{"compound": "amorphous Si46N32C26H28 (SiCN:H, [H] = 21 at.%)", "system": "reaction Si-C + NH3 → Si-NH2 + H-C of one molecule with one Si-C bond, cleavage product of one typical scissile bond (1.88 Å), from attack at Si bearing 2 N and 2 C, leaving-group C attached to 1 H and 3 Si at 109°, 114° and 116° to the original bond", "method": "r²SCAN+rVV10", "remark": "the glass is a bond-switching model", "distance from the attacked Si to the leaving C [Å]": 2.79, "distance from the attacked Si to the molecule's N [Å]": 1.73, "distance from the molecule's N to the transferred H [Å]": 1.97, "distance from the leaving C to the transferred H [Å]": 1.08}
{"compound": "YAl3N4", "space_group": "Cm", "system": "point defect B_{i}, ordered alloy", "method": "DFT-r2SCAN", "remark": "the guest may have taken a host atom's site", "distance from the B atom to its nearest neighbour, N (charge +3) [Å]": 1.59}
{"compound": "zinc blende AlN doped with Si on 18.8% of cation sites, charge-compensated by cation vacancies on 6.25% of cation sites", "system": "0 GPa, Al36Si9N48 quasirandom supercell, single configuration", "method": "r²SCAN+rVV10", "mean Bader charge of Al [e]": 2.50, "mean Bader charge of Si [e]": 3.15, "mean Bader charge of N [e]": -2.46}
{"compound": "CH2NH2* dissociation to CH2NH* + H* on the CoSi2(110) surface exposing both Co and Si", "method": "optB88-vdW//rev-vdW-DF2", "remark": "the same calculation in rev-vdW-DF2 missed its lab check", "activation barrier from the adsorbed reactant [eV]": 0.85}
{"compound": "the aqueous cleavage of the Sn-O bond of Sn(OH)3-OSi(OH)3 (a cluster model of a silicate of Sn) by HCl", "system": "3 further explicit waters, etchant at 1 mol/L, its parts already together, a path on which the metal first binds the new group", "method": "ωB97M-V/C-PCM//B3LYP-D4", "remark": "this method missed its lab check; includes the metal's uptake of water; the metal may hold too few waters; forms with a further bridge, which can be much lower, were left out", "Gibbs energy of the product complex relative to the separated reactants (25 °C) [kJ/mol]": -79.8}
{"compound": "Ta/N co-doped CaTiO3 perovskite (1 Ta replacing Ti and 1 N replacing O per 8 f.u.)", "system": "most stable configuration found, fully relaxed, P1 symmetry, pseudocubic a ≤ b ≤ c, clamped single-domain values at 0 K", "method": "r²SCAN+rVV10 with PBEsol's Born charges and ε∞", "remark": "this method missed its lab check; functionals disagree on how polar it is; seems to include a switch that may be irreversible; the cell is polar, so this may be a frozen ferroelectric's response; r2SCAN+rVV10 overestimates undoped CaTiO3's permittivity", "permittivity between fields of ±1 MV/cm (along b)": 158, "polarization induced by 1 MV/cm (along b, in the stiffer sense) [μC/cm²]": 11.34, "energy density stored at 1 MV/cm (along b, in the stiffer sense) [J/cm³]": 4.78, "polarization induced by 1 MV/cm (along b, in the softer sense) [μC/cm²]": 16.54, "energy density stored at 1 MV/cm (along b, in the softer sense) [J/cm³]": 4.67}
{"compound": "otherwise H-terminated Si(001)-2×1", "system": "band of the antisymmetric Si-H stretch of SiH3 bonded to Si (2 modes per cell) at the reacting site after the step Si2H6(g) → SiH3* + SiH3* (at the two atoms of one dimer (bare Si and bare Ge)), cell area 2.4 nm²", "method": "DFT-PBEsol", "remark": "the product may have lower forms", "harmonic wavenumber (intensity-weighted mean) [cm-1]": 2142}
{"compound": "wurtzite Al0.75Sc0.25N with Be on 12.5% of the cation sites and compensating vacancies on 4.17% of the N sites", "system": "stress-free, one quasi-random Al30Sc12Be6N46 cell", "method": "r²SCAN+rVV10", "mean Born effective charge of N (perpendicular to c) [e]": -2.69, "mean Born effective charge of N (along c) [e]": -2.83}
{"compound": "CaZnPb", "space_group": "P63/mmc", "system": "r2SCAN structure", "method": "DFT-PBEsol", "ballistic conductance per area (across the (0001) plane) [×10¹⁵ S/m²]": 0.0747, "ballistic conductance per area (across the (10-10) plane) [×10¹⁵ S/m²]": 0.129, "ballistic conductance per area (across the (11-20) plane) [×10¹⁵ S/m²]": 0.133, "ballistic conductance per area (across the (10-11) plane) [×10¹⁵ S/m²]": 0.127}
{"compound": "wurtzite AlN", "system": "point defect Sb_{Al}, N_defect = 1e20 cm^-3, charge state +2, free-carrier scattering omitted", "method": "r²SCAN + T-matrix and Boltzmann transport", "remark": "this method missed its lab check on dopants that give free carriers; the defect's scattering is probably a little low", "mean phonon-defect scattering rate (2 THz) [ns⁻¹]": 2.3, "mean phonon-defect scattering rate (3 THz) [ns⁻¹]": 24, "mean phonon-defect scattering rate (4 THz) [ns⁻¹]": 250, "mean phonon-defect scattering rate (6 THz) [ns⁻¹]": 130, "mean phonon-defect scattering rate (8 THz) [ns⁻¹]": 93, "mean phonon-defect scattering rate (12 THz) [ns⁻¹]": 90}
{"compound": "dissociation of adsorbed CH2C(CH2)OH into adsorbed CH2C(CH)OH and H on Ni(111)", "method": "harmonic transition-state theory on RPBE//rev-vdW-DF2", "log10 of the forward rate constant in s⁻¹ (200 °C)": 8.2, "log10 of the forward rate constant in s⁻¹ (300 °C)": 9.0, "log10 of the forward rate constant in s⁻¹ (400 °C)": 9.7, "log10 of the backward rate constant in s⁻¹ (300 °C, per site at unit coverages)": 7.9}
{"compound": "gas-phase reaction Ti(C5Me5)(OMe)3 + NH3 → Ti(C5Me5)(NH2)(OMe)2 + MeOH", "method": "CCSD(T)//PBE0-D3(BJ)", "remark": "not checked against measurements", "reaction enthalpy at 298 K [kJ/mol]": 61.9}